{"compound": "orthorhombic NbO14Sr4Ta3", "space_group": "No. 38", "method": "r2SCAN", "remark": "doubtful: the cell and its end members may not have kept one structure", "energy relative to the composition-weighted average of Sr2Ta2O7 and Sr2Nb2O7 in their Cmcm forms [meV/atom]": -1.109}